DFT results

r²SCAN ΔSCF run on reduced-density amorphous InGaZnO₄ (ρ = 5.53 g cm⁻³), In atom (with a share of the trapped electrons; neighbours O at 2.17, 2.23, 2.29 and 2.30 Å; nearest metal Zn at 3.01 Å; 4.04 Å from the defect) at interstitial H (charge -1; as a hydroxyl; nearest metals Ga at 2.3 Å, Zn at 2.4 Å, Zn at 2.7 Å, Ga at 2.8 Å and In at 2.9 Å) (remark: not checked against measurements; a learned potential made the glass; metals trap two of the electrons, and in HSE06 such forms are almost never as stable as charge +1; without the cell's charged background, about 0.2 eV higher per unit of positive charge) finished: In 3d core-level binding energy shift relative to the In average in the defect-free film = -0.21 eV